Rb<sub>2</sub>Cd<sub>2</sub>SbBi (P4mm), on the lattice of Rb2Cd2AsBi by r²SCAN -> electronic DOS in a window of about ±0.2 eV centered on the Fermi energy 0.068 states/eV per atom, polycrystalline shear modulus in the Voigt-Reuss-Hill approximation 11.96 GPa, E<sub>Hill</sub> 31.86 GPa, elastic constant C<sub>11</sub> 60.03 GPa, elastic constant C<sub>12</sub> 17.10 GPa, elastic constant C<sub>13</sub> 20.96 GPa